compound	space group	case	theory	volumetric change [%]
rhombohedral HAsTe3	R-3, No. 148	at 1 GPa	PBE+D3(BJ)	-1.700
rhombohedral Bi3As5	R3m, No. 160	at 1 GPa	PBEsol	-1.960
trigonal SnMoSe4	P-3m1, No. 164	at 2 GPa	PBE+D3(BJ)	-3.866
Co3PtPd8Ni4	R3m	at 4 GPa	PBEsol	-1.761
trigonal Si3CGe2	P3m1, No. 156	at 2 GPa	PBEsol	-2.065
tetragonal Sr2CoVO6	P4/mmm, No. 123	at 8 GPa	PBEsol	-4.089
trigonal Ga3B3N5As	P3m1, No. 156	at 2 GPa	r²SCAN+rVV10	-1.562
tetragonal Sr2HfSnO6	P4/mmm, No. 123	at 12 GPa	LDA	-5.635
trigonal Bi2SbS3	P-3m1, No. 164	at 2 GPa	LDA	-2.920
tetragonal TiNbO4	P-4m2, No. 115	at 1.5 GPa	PBEsol	-0.881
rhombohedral Al2PSb	R3m, No. 160	at 6 GPa	r2SCAN	-7.248
HgZnSe2	P3m1	at 3 GPa	r2SCAN	-4.753
rhombohedral Zr2Ti4NbN7	R-3m, No. 166	at 3 GPa	PBE	-1.091
trigonal Ge2SiC	P3m1, No. 156	at 1 GPa	rev-vdW-DF2	-1.713
tetragonal HfSiO4	P-421m, No. 113	at 2.5 GPa	r2SCAN	-0.980
rhombohedral CoPt2NiSi2	R3m, No. 160	at 3 GPa	r2SCAN	-1.492
tetragonal La2ScAlO6	P4/mmm, No. 123	at 7.5 GPa	PBEsol	-3.596
tetragonal TaNb4VN6	P4/mmm, No. 123	at 10 GPa	PBEsol	-2.798
rhombohedral Cd2AsCl	R-3m, No. 166	at 6 GPa	PBE	-10.42
SnBi2P2I2	R3m	at 3 GPa	PBE+D3(BJ)	-6.374
hexagonal HfRhGe	P-62m, No. 189	at 4 GPa	r2SCAN	-1.953
tetragonal SnZnO2	P4mm, No. 99	at 3 GPa	r²SCAN+rVV10	-9.194
tetragonal BiOCl	P4/nmm	at 2 GPa	PBE+D3(BJ)	-3.296
tetragonal ScGa2AlN4	P-42m, No. 111	at 4 GPa	PBEsol	-2.140